Ac₃CuCl₃ [Pm3̄m, #221]; r²SCAN+rVV10; calculated band gap 0.00 eV
BeNiN [P6̄m2, #187]; r2SCAN; density 5.08 g/cm³; energy above competing phases 207 meV/atom; cohesive energy 4.89 eV/atom; states at Fermi level 0.53 per eV per atom
osmium digermanide [C2/m, #12]; r2SCAN; density 11.82 g/cm³; energy above competing phases -11 meV/atom; cohesive energy 5.35 eV/atom; states at Fermi level 0.09 per eV per atom [lab value: density = 11.9 g/cm³ (monoclinic, X-ray density)]
PbBiTeI₃ [P3m1, #156], carriers: electrons; full matrix elements in PBEsol, on HSE06's bands; electron mobility from full matrix elements 93 cm²/(V s)
Mn₂BiSb [P6̄m2, #187]; phonons alone in PBEsol, with the spins held in order, at 300 K (remark: relaxed again to a c axis 6% shorter than its try's); phonon-limited mean free path of electrons at 300 K 7.7 nm; phonon-limited resistivity at 300 K 21.48 μΩ cm
cinnabar-type HgSe [P3121]; r²SCAN+rVV10; static dielectric constant 23.1 [lab value: HgSe (phase not stated): static permittivity = 25.6 (298 K, at 10 kHz to 1 MHz)]
Hf2TiSb [I-4]; r2SCAN; volume 21.0 Å³/atom
BaPtSb [P6̄m2, #187]; r²SCAN+rVV10; least plasma energy over polarisations 1.66 eV; share of sunlight that a flat surface absorbs 51 %; plasmonic quality −ε1/ε2 at 532 nm 0.01; reflectance at 532 nm 50 %; transmittance of daylight through a film 10 nm thick 55 %; contrast of the reflectance between polarisations at 532 nm 30 points
CaYSe₄ [P4mm, #99]; optB86b-vdW; calculated band gap 0.00 eV
NaSmSe₂ [R3̄m, #166]; PBEsol, with HSE06's band energies; hole mobility from full matrix elements, along the best axis 16 cm²/(V s); holes' density-of-states mass on HSE06's bands 2.12 mₑ; hole mobility along c, where the crystal is tetragonal, trigonal or hexagonal 16 cm²/(V s); size of the Seebeck coefficient with 10¹⁸ holes per cm³, by that model 590 μV/K; electron mobility along c, where the crystal is tetragonal, trigonal or hexagonal 42 cm²/(V s); weighted hole mobility, the mobility times the density-of-states mass to the power 3/2 46 cm²/(V s)
Cs₂TlYCl₆ [Fm3̄m, #225]; HSE06; calculated least direct gap 5.01 eV
Ra₂MgCl₆ [Fm3̄m, #225], gap: HSE06, wavelength: 589, thickness: 500; r²SCAN+rVV10 with independent particles and HSE06's gap, at 589 nm; refractive index at 589 nm, if that lies below the direct gap 1.83; birefringence at 589 nm, if that lies below the direct gap 0.000
BiSbO₃ [C2, #5]; r²SCAN+rVV10; formation energy -1.39 eV/atom
Na₃Hg₆Sn₄F₂₃ [P1, #1]; r2SCAN; density 5.58 g/cm³; energy above competing phases 38 meV/atom; cohesive energy 3.41 eV/atom
TiCo₂Ir [P4/mmm, #123]; r2SCAN (remark: the magnetic order is undecided); magnetic moment 0.70 μB/atom
Na2O2 [R-3]; r²SCAN+rVV10; density 2.17 g/cm³; cohesive energy 3.11 eV/atom [lab value: Na2O2 (P-62m): density = 2.61 g/cm³]
Li4SrP2 [R-3m]; r²SCAN+rVV10 with independent particles and HSE06's gap, where absorption reaches 1 per μm (remark: by direct transitions alone, 1.09 eV above the indirect gap); photon energy at which absorption reaches 1 per μm 2.73 eV
Hf3TiO8 [I-42m]; r2SCAN (remark: without LO-TO splitting); highest zone-center phonon 755 cm-1
LiMgGa [P63/mmc]; r2SCAN; formation energy -0.21 eV/atom
KTlCuCl₃ [Cmcm, #63]; optB86b-vdW; density 4.48 g/cm³; energy above competing phases 5 meV/atom
SD-Li₂PO₂N; r²SCAN, of the electrons alone, at long wavelengths; birefringence 0.119; refractive index 1.692
TlAgTe [Pnma]; HSE06; calculated least direct gap 1.22 eV
PbBiO [P2₁/m, #11]; rev-vdW-DF2; magnetic moment 0.00 μB/atom
Li₂Mg₂HgCd₅ [R3̄m, #166]; r2SCAN; formation energy -0.16 eV/atom